Compound; System; Functional; Remark; Result
parallel bilayer of CdI2-type ZnBr2 on ZrSe2 with its upper layer shifted 5/12 of the cell's long diagonal from AbC CaB stacking; lateral sites named A, B, C from below, anions in upper case, cations in lower case, layers strained to a common in-plane lattice, AbC AbC at 1/3; r2SCAN+rVV10; not checked against measurements; "E_rel (reference: AbC AbC stacking) 8.67 meV per unit cell; vertical separation between the closest atomic planes of neighboring layers 3.254 Å; potential step ΔV (upper minus lower vacuum) 103.2 mV"
a bilayer of SnSSe (Se-Sn-S from the bottom) on HfSe2 midway between AbC AbC and AbC BcA stacking; sites lettered from the bottom, anions in capitals, strained to a common lattice; optB86b-vdW; "not checked against measurements; sensitive to the choice of valence shells"; "E_rel (reference: AbC AbC stacking) 22.78 meV per unit cell; vertical separation between the closest atomic planes of neighboring layers 3.180 Å"
bilayer of HfSSe (S-Hf-Se from the bottom) midway between AbC AbC and AbC BcA stacking; atomic planes listed from the bottom, A/B/C for anions and a/b/c for cations; HSE06-D3(BJ) on r2SCAN+rVV10 geometries; "not checked against measurements; sensitive to the layer spacing, which this method didn't relax"; E_rel (reference: AbC AbC stacking) 37.52 meV per unit cell
bilayer of BiTeCl (Te-Bi-Cl from the bottom) in AbC CaB stacking; atomic planes listed from the bottom, A/B/C for anions and a/b/c for cations; LDA; not checked against measurements; "E_rel (reference: AbC AbC stacking) 80.07 meV per unit cell; vertical separation between the closest atomic planes of neighboring layers 3.678 Å; potential step ΔV (upper minus lower vacuum) -1741.4 mV"
PtSSe/PtS2 van der Waals bilayer midway between AbC AbC and AbC BcA stacking, upper PtSSe layer with S facing PtS2, Se facing vacuum and Pt in between; stacking notation starts at the bottom, capitals mark anions, common in-plane lattice imposed on the layers; r2SCAN+rVV10; not checked against measurements; "E_rel (reference: AbC AbC stacking) 41.27 meV per unit cell; vertical separation between the closest atomic planes of neighboring layers 3.050 Å; potential step ΔV (upper minus lower vacuum) 710.6 mV"
parallel bilayer of CdI2-type ZnBr2 on PtSe2 in AbC CaB stacking; stacking notation starts at the bottom, capitals mark anions, common in-plane lattice imposed on the layers; optB86b-vdW; "not checked against measurements; sensitive to the choice of valence shells"; "E_rel (reference: AbC AbC stacking) 67.96 meV per unit cell; vertical separation between the closest atomic planes of neighboring layers 3.788 Å"
parallel bilayer of MgI2 with its upper layer shifted 7/12 of the cell's long diagonal from AbC CaB stacking; upper-case anion and lower-case cation sites, lettered from below, AbC AbC located at 1/3; r2SCAN+rVV10; not checked against measurements; "E_rel (reference: AbC AbC stacking) 9.17 meV per unit cell; vertical separation between the closest atomic planes of neighboring layers 3.679 Å"
HfSSe (Se-Hf-S from the bottom) on SnS2 bilayer with the SnS2 layer on AbC and the HfSSe layer on BcA sites; stacking notation starts at the bottom, capitals mark anions, common in-plane lattice imposed on the layers; optB86b-vdW; "not checked against measurements; sensitive to the choice of valence shells"; "E_rel (reference: AbC AbC stacking) 16.45 meV per unit cell; vertical separation between the closest atomic planes of neighboring layers 3.080 Å"
bilayer of SnSSe (S-Sn-Se from the bottom) in AbC CaB stacking; atomic planes listed from the bottom, A/B/C for anions and a/b/c for cations; rev-vdW-DF2; "not checked against measurements; sensitive to the choice of valence shells"; "E_rel (reference: AbC AbC stacking) 92.12 meV per unit cell; vertical separation between the closest atomic planes of neighboring layers 3.713 Å"
a parallel bilayer of CdI2-type ZnBr2 on HfSe2 in AbC CaB stacking; sites lettered from the bottom, anions in capitals, strained to a common lattice; LDA; not checked against measurements; "E_rel (reference: AbC AbC stacking) 59.23 meV per unit cell; vertical separation between the closest atomic planes of neighboring layers 3.658 Å; potential step ΔV (upper minus lower vacuum) 143.6 mV"
bilayer of PtSSe (Se-Pt-S from the bottom) on ZrS2 in AbC CaB stacking; stacking notation starts at the bottom, capitals mark anions, common in-plane lattice imposed on the layers; rev-vdW-DF2; "not checked against measurements; sensitive to the choice of valence shells"; "E_rel (reference: AbC AbC stacking) 88.85 meV per unit cell; vertical separation between the closest atomic planes of neighboring layers 3.573 Å"
bilayer of SnSSe (S-Sn-Se from the bottom) on SnS2 in AbC CaB stacking; stacking notation starts at the bottom, capitals mark anions, common in-plane lattice imposed on the layers; rev-vdW-DF2; "not checked against measurements; sensitive to the choice of valence shells"; "E_rel (reference: AbC AbC stacking) 89.92 meV per unit cell; vertical separation between the closest atomic planes of neighboring layers 3.665 Å"
bilayer of SnSSe (Se-Sn-S from the bottom) on ZrSe2 in AbC CaB stacking; stacking notation starts at the bottom, capitals mark anions, common in-plane lattice imposed on the layers; optB86b-vdW; "not checked against measurements; sensitive to the choice of valence shells"; "E_rel (reference: AbC AbC stacking) 87.68 meV per unit cell; vertical separation between the closest atomic planes of neighboring layers 3.636 Å"
parallel bilayer of CdBr2 in AbC CaB stacking; atomic planes listed from the bottom, A/B/C for anions and a/b/c for cations; HSE06-D3(BJ) on r2SCAN+rVV10 geometries; "not checked against measurements; sensitive to the layer spacing, which this method didn't relax"; E_rel (reference: AbC AbC stacking) 81.36 meV per unit cell
bilayer of ZrSSe (Se-Zr-S from the bottom) on HfSe2 in AbC CaB stacking; stacking notation starts at the bottom, capitals mark anions, common in-plane lattice imposed on the layers; rev-vdW-DF2; "not checked against measurements; sensitive to the choice of valence shells"; "E_rel (reference: AbC AbC stacking) 89.35 meV per unit cell; vertical separation between the closest atomic planes of neighboring layers 3.612 Å"